First-principles data

Calculations on a shorted capacitor of wurtzite Al0.67Sc0.33N (0001) between Al(111) electrodes (8 cation planes thick, ordered alloy with zigzag chains of the rarer cation, fcc Al strained to fit the film, abrupt single-domain model, with 1 N removed and 1 O added for each outermost cation at its top interface) with LDA on r²SCAN+rVV10 geometries (remark: not checked against measurements; an electrode reconstructed; carriers spilled into the film in r2SCAN+rVV10, so barriers and fields reflect a pinned band edge, not the interface; such voltages were far off in lab checks, mostly with the wrong sign) yield a built-in voltage (top electron barrier minus bottom, at zero displacement field) of -0.72 V.
With RPBE on r²SCAN+rVV10 geometries, we obtain for a ferroelectric o-phase (Pca21) Hf0.5Zr0.5O2 (111) layer between two grounded Ru (0001) contacts (6 cation planes thick, ordered alloy, hcp Ru strained to fit the film, abrupt single-domain model, polarization counted from cubic fluorite, with 1/2 O added and 1/2 H added for each outermost cation at its top interface) (remark: not checked against measurements; such voltages were far off in lab checks, mostly with the wrong sign) a built-in voltage (top electron barrier minus bottom, at zero displacement field) of 0.36 V.
Calculations on the Mo(110)/wz-Al0.67Sc0.33N(0001)/Mo(110) heterostructure under short-circuit conditions (8 cation planes thick, ordered alloy with zigzag chains of the rarer cation, bcc Mo strained to fit the film, abrupt single-domain model, with 1 N added for each outermost cation at its top interface) with TASK on r²SCAN+rVV10 geometries (remark: not checked against measurements; an electrode reconstructed; such voltages were far off in lab checks, mostly with the wrong sign) yield a built-in voltage (top electron barrier minus bottom, at zero displacement field) of 0.98 V.
Calculations on a shorted capacitor of polar (Pca21) Hf0.5Zr0.5O2 (001) between Mo(110) electrodes (8 cation planes thick, ordered alloy, bcc Mo strained to fit the film, abrupt single-domain model, polarization counted from cubic fluorite, with 1/2 O removed for each outermost cation at its top interface) with RPBE on r²SCAN+rVV10 geometries (remark: not checked against measurements; such voltages were far off in lab checks, mostly with the wrong sign) yield a built-in voltage (top electron barrier minus bottom, at zero displacement field) of -0.28 V.